Simulation summary

We ran r²SCAN+rVV10 on Ta2CTe2 (R-3m) and found that its monolayer WF is 4.38 eV, its layer thickness between outermost atomic planes is 6.20 angstrom, its strain ε of the layer when freed from the bulk is 0.0 %, its basal spacing of the crystal is 9.93 angstrom and its min. interlayer contact length is 4.22 angstrom. We ran r²SCAN+rVV10 on hafnium vanadium sulfide (HfVS4) (C2/m) and found that its monolayer WF is 6.25 eV, its single-layer total magnetization is 1 μB per formula unit, its layer thickness between outermost atomic planes is 2.93 angstrom, its strain ε of the layer when freed from the bulk is 0.0 % and its basal spacing of the crystal is 5.80 angstrom. When ZnNi2O5 (Pmmn) is calculated with r²SCAN+U+rVV10, the monolayer WF is 5.67 eV, the single-layer total magnetization is 4 μB per formula unit, the layer thickness between outermost atomic planes is 3.20 angstrom, the basal spacing of the crystal is 5.57 angstrom and the min. interlayer contact length is 2.83 angstrom. We ran r²SCAN+rVV10 on Ta2MoTe6 (C2/m) and found that its monolayer WF is 4.84 eV, its layer thickness between outermost atomic planes is 3.98 angstrom, its basal spacing of the crystal is 7.03 angstrom and its min. interlayer contact length is 3.81 angstrom.